Formula & Symmetry & System & Functional & Remark & Result \\
\hline
GaSe & - & sheet, two layers, turned 180°, Se over Se & LAK & - & VBM depth below vacuum 5.9 eV \\
V$_2$CAs MAX phase & - & - & DFT-r2SCAN & - & volume per atom 12 Å3/atom \\
AuAg & P4/nmm & 2/2 superlattice & DFT-PBEsol & - & density ρ 15.08 g/cm^3; average nearest-neighbor distance ⟨d$_{NN}$⟩ 2.856 Å; lattice constant a 2.856 Å; unit cell dimension c 8.231 Å; mean interatomic distance between gold and its 12 nearest neighbouring atoms 2.881 Å; mean interatomic distance between silver and its 12 nearest neighbouring atoms 2.868 Å \\
NbMoTiVSi4 & Pmm2 & 1 + 1 superlattice & MACE-MPA-0 (machine-learned potential) & - & enthalpy of formation -0.3 eV per atom \\
WSeTe & - & two-dimensional structure & optB88-vdW & - & enthalpy of formation -0.2 eV per atom \\
WTiSe$_4$ & P$\bar{6}$m2 & - & DFT-r2SCAN & doubtful: it includes the strain energy of another functional's geometry & enthalpy of formation -0.9 eV per atom \\
BiLa$_2$K$_2$Sb & Pmm2 & 2/2 superlattice & DFT-PBEsol & - & enthalpy of formation -0.4 eV per atom \\
In2TeSe & - & sheet & PBE+D3(BJ) & doubtful & VBM depth below vacuum 5.3 eV \\